TPSS predicts that ordered Mg<sub>0.5</sub>Cd<sub>0.5</sub>ZnSiO<sub>4</sub> (space group C2/m, monoclinic) (remark: doubtful: it includes the strain energy of another functional's geometry) has an E<sub>mix</sub> (ref. MgZnSiO<sub>4</sub> and CdZnSiO<sub>4</sub>, both Imma) of 15.59 meV per atom.